With RPA@r²SCAN, we obtain for BaSrNb2O6 (Fm-3m) (remark: doubtful: the cell and its end members may not have kept one structure) a mixing enthalpy with respect to Pm$\bar{3}$m BaNbO$_3$ and Pm$\bar{3}$m SrNbO$_3$ of 2.505 meV atom⁻¹.